Task: estimate the r²SCAN + Boltzmann transport result for thin melt-quenched SiO₂ film on fcc Cu(110) (layer areal density 39 atoms/nm², average of 2 samples, 108 Å² in-plane cell) (remark: this method missed its lab check; a learned potential made the layer).
Answer: drift-momentum loss fraction 1 − p on electron scattering (specular = 0) 0.357, direction-averaged (ρ − ρ_bulk)·d per surface of a thick film 4.70 μΩ cm nm, Δρ·d per surface, thick-film limit, I ∥ [1-10] 4.48 μΩ cm nm and Δρ·d per surface, thick-film limit, I ∥ [001] 4.92 μΩ cm nm

Task: estimate the PBEsol + Boltzmann transport result for the fcc Rh(100)-(1×1)-H surface (one adatom per cell) (1×1 lateral periodicity) (remark: the same calculation in r2SCAN missed its lab check; the layer's order was imposed; the layer has no moiré or disorder to scatter from).
Answer: drift-momentum loss fraction 1 − p on electron scattering (specular = 0) 0.300 and (ρ_film − ρ_0)·t/2 for a thick film with two identical surfaces 2.01 μΩ cm nm

Q: What does PBEsol + Boltzmann transport give for Al-adsorbed NiSi(010) surface in the MnP structure, 1 Al atom per cell (in-plane cell area 114 Å²) (remark: the same calculation in r2SCAN missed its lab check on pure metals)?
A: The drift-momentum loss fraction 1 − p on electron scattering (specular = 0) is 0.731, the direction-averaged (ρ − ρ_bulk)·d per surface of a thick film is 15.90 μΩ cm nm, the Δρ·d per surface, thick-film limit, I ∥ [100] is 12.41 μΩ cm nm, the Δρ·d per surface, thick-film limit, I ∥ [001] is 19.39 μΩ cm nm, the non-specular (diffuse) scattering cross section per defect is 38.5 Å² and the Δ(ρt)/n_d with n_d in nm⁻² (clean surface as reference) is 8.36 μΩ cm nm.

Q: What does LAK + Boltzmann transport give for Hf-terminated CrB-type HfAl(010) with a flat, clean surface (cut with its top layer 1.00 Å above the next (Al) layer, primitive surface cell) (remark: the same calculation in r2SCAN missed its lab check on pure metals)?
A: The drift-momentum loss fraction 1 − p on electron scattering (specular = 0) is 0.080, the direction-averaged (ρ − ρ_bulk)·d per surface of a thick film is 1.50 μΩ cm nm, the Δρ·d per surface, thick-film limit, I ∥ [100] is 0.33 μΩ cm nm, the Δρ·d per surface, thick-film limit, I ∥ [001] is 2.67 μΩ cm nm, the diffuse scattering fraction 1 - p before relaxation (0 for specular scattering) is 0.060 and the thickness-normalised excess resistivity Δρ·d for one surface of a thick film, 100% diffuse scattering is 18.77 μΩ cm nm.

Q: What does LAK + Boltzmann transport give for C adatom on Si-terminated NiSi₂(111) (fluorite structure), one per surface cell (termination with the outermost layer 0.78 Å above the (Ni) layer beneath it, 151 Å² surface supercell) (remark: the same calculation in r2SCAN missed its lab check on pure metals)?
A: The drift-momentum loss fraction 1 − p on electron scattering (specular = 0) is 0.607, the (ρ_film − ρ_0)·t/2 for a thick film with two identical surfaces is 19.03 μΩ cm nm, the non-specular (diffuse) scattering cross section per defect is 14.6 Å² and the Δ(ρt)/n_d with n_d in nm⁻² (clean surface as reference) is 4.58 μΩ cm nm.

Q: What does PBEsol + Boltzmann transport give for CsCl-type NiAl(110) roughened by a two-layer-high mound of about one monolayer of its own atoms (93 Å² surface cell) (remark: the same calculation in r2SCAN missed its lab check on pure metals)?
A: The drift-momentum loss fraction 1 − p on electron scattering (specular = 0) is 0.871, the direction-averaged (ρ − ρ_bulk)·d per surface of a thick film is 11.98 μΩ cm nm, the Δρ·d per surface, thick-film limit, I ∥ [001] is 8.49 μΩ cm nm and the Δρ·d per surface, thick-film limit, I ∥ [1-10] is 15.50 μΩ cm nm.

Task: estimate the LAK + Boltzmann transport result for fcc Cu(110) surface with one F adatom per surface cell (in-plane cell area 108 Å²) (remark: the same calculation in r2SCAN missed its lab check).
Answer: drift-momentum loss fraction 1 − p on electron scattering (specular = 0) 0.193, direction-averaged (ρ − ρ_bulk)·d per surface of a thick film 2.55 μΩ cm nm, Δρ·d per surface, thick-film limit, I ∥ [1-10] 1.78 μΩ cm nm, Δρ·d per surface, thick-film limit, I ∥ [001] 3.33 μΩ cm nm, non-specular (diffuse) scattering cross section per defect 9.0 Å² and Δ(ρt)/n_d with n_d in nm⁻² (clean surface as reference) 1.19 μΩ cm nm

Task: estimate the r²SCAN + Boltzmann transport result for hcp Ru(0001) with 4.0 Cl atoms per nm², deposited at random and annealed (mean of 2 samples, 101 Å² surface cell) (remark: this method missed its lab check; the samples are probably one ordered structure).
Answer: drift-momentum loss fraction 1 − p on electron scattering (specular = 0) 0.412 and (ρ_film − ρ_0)·t/2 for a thick film with two identical surfaces 2.95 μΩ cm nm